Calculated properties

BaPdSnSi2 in I4mm, no. 107, Si_Sn^{×} center, simulation box of 25 atoms | DFT-PBEsol | density of states within about 0.4 eV of the Fermi level 0.346 states/eV per atom
ScFe4Al8 in I4/mmm, no. 139, Sc_Fe^{×} center, simulation box of 26 atoms | HISS | density of states within about 0.4 eV of the Fermi level 0.284 states/eV per atom | spin polarisation near the Fermi level -19.25 % | net spin moment of the cell 14.96 μB | largest spin moment on one atom 2.641 μB
RuCo5Cu2 in P-6m2, no. 187, Ni_Cu center, 25% Ni-doped | DFT-PBEsol | density of states within about 0.4 eV of the Fermi level 1.045 states/eV per atom | spin polarisation near the Fermi level -33.36 % | net spin moment of the cell 16.17 μB | largest spin moment on one atom 1.680 μB
SrCu3Ge2 in P63/mmc, Ni substituting for Cu (7-fold site), 1 in 18 | rev-vdW-DF2 | density of states within about 0.4 eV of the Fermi level 0.391 states/eV per atom
Pt9Sn2Bi in P4/mmm, neutral Sn vacancy, 24-atom cell | HSEsol | density of states within about 0.4 eV of the Fermi level 0.406 states/eV per atom
Ag9Zn2Al in P4/mmm, no. 123, Zn_Ag^{×} center (site 2 of 4), simulation box of 24 atoms | DFT-PBEsol | density of states within about 0.4 eV of the Fermi level 0.309 states/eV per atom
Gd4RhIn in F-43m, no. 216, Ga_In center, site fraction 1/4 | DFT-r2SCAN | density of states within about 0.4 eV of the Fermi level 0.858 states/eV per atom | spin polarisation near the Fermi level 12.09 % | net spin moment of the cell 120.9 μB | largest spin moment on one atom 7.517 μB
MgSc3Pt2 in Pmc21, no. 26 | r2SCAN+D3(BJ) | density of states within about 0.4 eV of the Fermi level 0.790 states/eV per atom